* zinc-blende ZnS, Nb-for-Zn substitution (Nb(Zn)): HSE06 distance between Nb and its nearest neighbor S in the 0 charge state 2.41 Å, off-center displacement of Nb (charge state 0) 0.28 Å